- BaSrCaMgCd2Sb2As2 (Cm), (1,1) superlattice: MACE-MPA-0 (machine-learned potential) Debye temperature Θ_D from the average sound velocity 217.4 K